According to r²SCAN, Cu2ZnO4 (R3m) has a mean on-site interatomic force constant (IFC) for Cu of 257 N/m, a mean on-site interatomic force constant (IFC) for Zn of 179 N/m and a mean on-site interatomic force constant (IFC) for O of 179 N/m.